First-principles data

compound	system	method	remark	result
H-elimination step cyclo[CH2CH2CH2CH2CH2]* → cyclo[CH2CH2CH2CH2CH]* + H* on an Ru(10-11) slab	-	harmonic transition-state theory on r2SCAN+rVV10//rev-vdW-DF2	the same calculation in rev-vdW-DF2 missed its lab check on barriers	log10 of the forward rate coefficient in s⁻¹ at 200 °C 8.2; log10 of the forward rate coefficient in s⁻¹ at 300 °C 8.9; log10 of the forward rate coefficient in s⁻¹ at 400 °C 9.4; log10 of the reverse rate coefficient in s⁻¹ per surface site at 300 °C, for unit coverages of the reacting species 2.7; reactive sticking coefficient at 300 °C (log10) -0.2
reaction Ir(cod)(Cp)* + O* → Ir(Cp)* + cyclo[CH(O)CH2CH2CHCHCH2CH2CH]* on Ir(211)	cod: 1,5-cyclooctadiene	harmonic transition-state theory on RPBE//rev-vdW-DF2	a much lower path may exist; only an estimate, as no saddle converged	log10(k_f/s⁻¹) at 200 °C, per site at unit coverages -41.2; log10(k_f/s⁻¹) at 300 °C, per site at unit coverages -31.8; log10(k_f/s⁻¹) at 400 °C, per site at unit coverages -25.2; log10 of the reverse rate coefficient in s⁻¹ per surface site at 300 °C, for unit coverages of the reacting species -49.4
the reaction N2H4* + Cl* → NH2NH* + HCl* on Ni(111)	-	harmonic transition-state theory on rev-vdW-DF2	this method missed its lab check on barriers; probably too high; only an estimate, as no saddle converged	log10(k_f/s⁻¹) at 200 °C, per site at unit coverages 1.3; log10(k_f/s⁻¹) at 300 °C, per site at unit coverages 3.6; log10(k_f/s⁻¹) at 400 °C, per site at unit coverages 5.2; log10 of the reverse rate coefficient in s⁻¹ per surface site at 300 °C, for unit coverages of the reacting species 11.1
the reaction Mo(OH)Cl4* → MoOCl4* + H* on Mo/N-terminated β-Mo2N(001)	-	harmonic transition-state theory on r2SCAN+rVV10//rev-vdW-DF2	the same calculation in rev-vdW-DF2 missed its lab check on barriers; may include the slab's own magnetism	log10 of the forward rate coefficient in s⁻¹ at 200 °C -1.2; log10 of the forward rate coefficient in s⁻¹ at 300 °C 1.3; log10 of the forward rate coefficient in s⁻¹ at 400 °C 3.1
SiH3CH3(ads) → CH3(ads) + SiH3(ads) on Mo(110)	-	harmonic transition-state theory on optB88-vdW//rev-vdW-DF2	the same calculation in rev-vdW-DF2 missed its lab check on barriers; it probably has a faster way to split	log10 of the forward rate coefficient in s⁻¹ at 200 °C 7.9; log10 of the forward rate coefficient in s⁻¹ at 300 °C 8.9; log10 of the forward rate coefficient in s⁻¹ at 400 °C 9.5; log10 of the reverse rate coefficient in s⁻¹ per surface site at 300 °C, for unit coverages of the reacting species 4.1; reactive sticking coefficient at 300 °C (log10) 0.0
the reaction (Cp)* → cyclo[CCHCHCHCH]* + H* on Ru/Si-terminated CsCl-type RuSi(110)	-	harmonic transition-state theory on optB88-vdW//rev-vdW-DF2	the same calculation in rev-vdW-DF2 missed its lab check on barriers; the barrier may be too low, as DFT didn't follow the whole path	log10 of the forward rate coefficient in s⁻¹ at 200 °C 3.1; log10 of the forward rate coefficient in s⁻¹ at 300 °C 5.0; log10 of the forward rate coefficient in s⁻¹ at 400 °C 6.4; log10 of the reverse rate coefficient in s⁻¹ per surface site at 300 °C, for unit coverages of the reacting species 5.8
the reaction SiI3OC(CH3)(CHC(CH3)(O))* → acac* + SiI3* on Si-terminated CoSi2(111)	acac: acetylacetonate	harmonic transition-state theory on RPBE//rev-vdW-DF2	a lower, chelated state may have been missed; only an estimate, as no saddle converged; the reactant is unbound in this method, so this means little	log10 of the forward rate coefficient in s⁻¹ at 200 °C 4.3; log10 of the forward rate coefficient in s⁻¹ at 300 °C 6.0; log10 of the forward rate coefficient in s⁻¹ at 400 °C 7.2
reaction Ti(N(CH3)2)2(C2H4)Cl* → Ti(N(CH3)2)2Cl* + C2H4* on Al-terminated Al3Ti(110)	-	harmonic transition-state theory on r2SCAN+rVV10//rev-vdW-DF2	the same calculation in rev-vdW-DF2 missed its lab check on barriers; DFT didn't follow the whole path	log10 of the forward rate coefficient in s⁻¹ at 200 °C 6.7; log10 of the forward rate coefficient in s⁻¹ at 300 °C 7.8; log10 of the forward rate coefficient in s⁻¹ at 400 °C 8.6; log10 of the reverse rate coefficient in s⁻¹ per surface site at 300 °C, for unit coverages of the reacting species 5.6
the reaction CH3N(CH2)CHCN(CH2)CH3* → CH3N(CH2)CCHN(CH2)CH2* + H* on Ni-terminated δ-Ni2Si(100) (axes b < a < c)	-	harmonic transition-state theory on rev-vdW-DF2	this method missed its lab check on barriers; the barrier may be too low, as DFT didn't follow the whole path	log10 of the forward rate coefficient in s⁻¹ at 200 °C 3.0; log10 of the forward rate coefficient in s⁻¹ at 300 °C 4.6; log10 of the forward rate coefficient in s⁻¹ at 400 °C 5.7; log10 of the reverse rate coefficient in s⁻¹ per surface site at 300 °C, for unit coverages of the reacting species 6.4
reaction chain-C6* → 2 CCC* on Al-terminated γ-TiAl(110)	chain-C6: a chain of bare carbon atoms	harmonic transition-state theory on RPBE//rev-vdW-DF2	-	log10 of the forward rate coefficient in s⁻¹ at 200 °C -1.1; log10 of the forward rate coefficient in s⁻¹ at 300 °C 1.5; log10 of the forward rate coefficient in s⁻¹ at 400 °C 3.3; log10 of the reverse rate coefficient in s⁻¹ per surface site at 300 °C, for unit coverages of the reacting species -3.6
elementary step *Al(acac)I → *Al(acac) + *I on the Al/Ni termination of NiAl(110)	acac: acetylacetonate	harmonic transition-state theory on r2SCAN+rVV10//rev-vdW-DF2	the same calculation in rev-vdW-DF2 missed its lab check on barriers; the saddle has no imaginary mode on a rigid slab; an earlier saddle may be higher	log10 of the forward rate coefficient in s⁻¹ at 200 °C 10.8; log10 of the forward rate coefficient in s⁻¹ at 300 °C 11.1; log10 of the forward rate coefficient in s⁻¹ at 400 °C 11.3; log10 of the reverse rate coefficient in s⁻¹ per surface site at 300 °C, for unit coverages of the reacting species 10.2
BHCl2* → BHCl* + Cl* on Cu(111)	-	harmonic transition-state theory on optB88-vdW//rev-vdW-DF2	the same calculation in rev-vdW-DF2 missed its lab check on barriers	log10 of the forward rate coefficient in s⁻¹ at 200 °C 10.6; log10 of the forward rate coefficient in s⁻¹ at 300 °C 11.0; log10 of the forward rate coefficient in s⁻¹ at 400 °C 11.3; log10 of the reverse rate coefficient in s⁻¹ per surface site at 300 °C, for unit coverages of the reacting species 9.8; reactive sticking coefficient at 300 °C (log10) -0.5
reaction Rh(acac)(cod)* → Rh(CH3C(O)CHC(CH2)O)(cod)* + H* on Rh(111) precovered with 2.5 CH3 per nm²	1.57 nm² cell, acac: acetylacetonate, cod: 1,5-cyclooctadiene	harmonic transition-state theory on optB88-vdW//rev-vdW-DF2	the same calculation in rev-vdW-DF2 missed its lab check on clean surfaces' barriers; the layer rearranges into a higher form than its reference, and a lower one may exist; the search may have missed a lower arrangement of the layer; may be too fast, as any rise to the separated fragments isn't counted	log10 of the forward rate coefficient in s⁻¹ at 200 °C 7.9; log10 of the forward rate coefficient in s⁻¹ at 300 °C 8.8; log10 of the forward rate coefficient in s⁻¹ at 400 °C 9.4
TaBr4* + NH* formation from Ta(NH)Br4* on the (10-11) plane of ε-TaN with a terminating N layer	-	harmonic transition-state theory on RPBE//rev-vdW-DF2	the barrier may be too low, as DFT didn't follow the whole path	log10 of the forward rate coefficient in s⁻¹ at 200 °C 3.2; log10 of the forward rate coefficient in s⁻¹ at 300 °C 4.8; log10 of the forward rate coefficient in s⁻¹ at 400 °C 5.9; log10 of the reverse rate coefficient in s⁻¹ per surface site at 300 °C, for unit coverages of the reacting species -0.2
decomposition of SiClI2* into SiI2* and Cl* over Si/Ti-terminated TiSi2(131) in the C54 phase (lattice constants ordered a < b < c)	-	harmonic transition-state theory on rev-vdW-DF2	this method missed its lab check on barriers; no saddle, and the path may rise further	log10 of the forward rate coefficient in s⁻¹ at 200 °C 11.3; log10 of the forward rate coefficient in s⁻¹ at 300 °C 11.4; log10 of the forward rate coefficient in s⁻¹ at 400 °C 11.5; log10 of the reverse rate coefficient in s⁻¹ per surface site at 300 °C, for unit coverages of the reacting species 8.2
reaction Cu(dmap)2* → Cu(CH3N(CH3)CH2CH(CH2)O)(dmap)* + H* on Al-terminated θ-CuAl2(001) precovered with 3.8 CH3 per nm²	1.83 nm² cell, dmap: 1-dimethylamino-2-propoxide	harmonic transition-state theory on r2SCAN+rVV10//rev-vdW-DF2	the same calculation in rev-vdW-DF2 missed its lab check on clean surfaces' barriers; the surface itself rearranges; the layer rearranges into a higher form than its reference, and a lower one may exist; the search may have missed a lower arrangement of the layer; may be too fast, as any rise to the separated fragments isn't counted	log10 of the forward rate coefficient in s⁻¹ at 200 °C -1.5; log10 of the forward rate coefficient in s⁻¹ at 300 °C 1.0; log10 of the forward rate coefficient in s⁻¹ at 400 °C 2.8; log10 of the probability of reaction per impinging gas molecule at 300 °C, provided the layer does not block it 0.0